Computed values

| Formula | Symmetry | Case | Method | Remark | Vacuum work function [eV] |
|---|---|---|---|---|---|
| VWTaC3 | P3m1 | (11-20) surface, 9.2 Å film | rev-vdW-DF2 | - | 4.59 |
| Zr2MoB6 (10-10) surface | P6/mmm | 9.3 Å thick film | SG4 | - | 4.03 |
| PtNiAgAl3 (11-20) surface | P3m1 | 8.6 Å thick film | DFT-LDA | - | 4.60 |
| Pt3Ag2 | - | (0001)-oriented slab, thickness of about 12 Å, with substitution of the outermost Pt by Ru | HSE06 hybrid DFT | doubtful | 5.33 |
| Ti5Mn4Cu (110) surface | P4/mmm | 8.4 Å thick film | WC | doubtful | 3.83 |
| Ir3Ga2Al (110) surface | P4/mmm | 8.5 Å thick film | r2SCAN meta-GGA | - | 5.10 |
| PdAuIn2 (110) surface | P4/mmm | 9.4 Å thick film | DFT-LDA | doubtful: the k-mesh, or the interpolation on it, may be too coarse | 4.60 |
| Ru5Ni (10-10) surface | R32 | 6.6 Å thick film | r2SCAN meta-GGA | - | 4.46 |
| Co2PdNi4 (11-20) surface | R3m | 3.8 Å thick film | DFT (PBEsol) | - | 4.65 |
| Pd2Ag7 (10-10) surface | P-31m | 12.8 Å thick film | r²SCAN+SOC | - | 4.37 |
| Ti6RuCu5 | Cmm2 | (010) surface, 6.5 Å film | DFT (PBEsol) | - | 4.26 |
| SrIrSi (001) surface | P213 | 9.7 Å thick film | r2SCAN meta-GGA | - | 2.12 |
| Ti5Sn (100) surface | Cmmm | 4.0 Å thick film | HSE06 hybrid DFT | - | 3.86 |
| V2MoGe6 (001) surface | C222 | 13.2 Å thick film | HSE06 hybrid DFT | doubtful | 4.74 |
| TaAuAl (100) surface | P4/nmm | 8.5 Å thick film | TASK | - | 3.66 |
| LaMn2SiN (100) surface | Cmcm | 7.6 Å thick film | r2SCAN meta-GGA | not the ground state; doubtful | 3.56 |
| Sr2CuSi (11-20) surface | R3m | 6.2 Å thick film | r²SCAN+SOC | - | 2.81 |
| Pd2Ni2Zn3 (110) surface | R-3m | 10.5 Å thick film | mBEEF | - | 4.23 |
| La5Au (110) surface | P4/mmm | 10.5 Å thick film | r2SCAN meta-GGA | - | 2.83 |
| RhPt5Pd4 (110) surface | P4/mmm | 7.8 Å thick film | r2SCAN meta-GGA | - | 5.33 |
| IrSnSe4 | C2/m | sheet, 2 layers | DFT-LDA | - | 5.85 |
| D023 MgAg3 (100) surface | - | 4.1 Å thick film | r2SCAN meta-GGA | doubtful | 4.18 |
| YbCu2Si2 | I4/mmm | (100) surface, 3.9 Å film | r2SCAN meta-GGA | - | 3.99 |
| Sc2AsSb (110) surface | P4/mmm | 11.2 Å thick film | WC | - | 4.45 |
| MgLaZn2In (100) surface | I-4m2 | 4.4 Å thick film | HSE06 hybrid DFT | - | 3.44 |
| MnCo2 (010) surface | Cmcm | 6.3 Å thick film | r2SCAN meta-GGA | doubtful | 4.63 |
| VMo2C2 | R-3m | (11-20) surface, 7.4 Å film | r2SCAN meta-GGA | - | 4.06 |
| TiCoGe | - | (10-10) film, about 10 Å thick (on the ordered crystal's own axes) | r2SCAN meta-GGA | - | 4.78 |
| Y4AlCl5 (010) surface | C2/m | 5.6 Å thick film | HSE06 hybrid DFT | - | 3.03 |
| Ca2Pd (10-10) surface | P-62m | 20.5 Å thick film | r2SCAN meta-GGA | - | 2.69 |
| Ti3Ni3Ge2Si (10-10) surface | P-62m | 16.0 Å thick film | HSE12s | - | 3.63 |
| La3Pt2CuIn3 (10-10) surface | P-62m | 20.0 Å thick film | HISS | - | 2.77 |